Computed values

the gas-phase dissociation AsHI → AsI + H by PBE0-D3(BJ)//ωB97X-D3(BJ) (remark: not checked against measurements) => ΔE_diss(0 K) 2.68 eV
dissociation of gaseous Ti(SiH3)4 into Ti(SiH3)3 and SiH3 by PBE0-D3(BJ)//ωB97X-D3(BJ) (remark: not checked against measurements) => ΔE_diss(0 K) 1.64 eV